compound & case & functional & lowest Wiberg bond order from Hf to the ligand's alcohol O & highest Wiberg bond order from Hf to the ligand's alcohol O & Wiberg bond order between hafnium and the ligand's amine nitrogen & Hf–hydroxido Wiberg BO & WBI_min(Hf–OH2) & highest Wiberg bond index (WBI) between Hf and a coordinated water molecule \\
\hline
[Hf(C$_6$H$_{12}$NO$_3$)(OH)(H$_2$O)$_2$](aq) & capped octahedral, singlet, ligand bound by 3 alcohol O and 1 amine N; ligand, in any protonation state: triethanolamine & ωB97M-V/SMD//B3LYP-D4 with no outer waters & 0.67 & 0.75 & 0.28 & 0.67 & 0.26 & 0.27 \\